Computed values

Formula	Space group	Method	Result
ErPd₂Si₂	I4/mmm	DFT (r2SCAN)	average Er Bader charge 1.71 e; average Pd Bader charge -0.84 e; average Si Bader charge -0.01 e
La₃Pd₆Ag₂	Im-3m	DFT (r2SCAN)	ε2 at 3 eV excluding the intraband (Drude) term 13; ε2 at 5 eV excluding the intraband (Drude) term 8.0